{"compound": "WOCl3", "space_group": "P42/mnm", "method": "rev-vdW-DF2", "remark": "has imaginary modes", "mean atomic volume [Å³ per atom]": 22.2}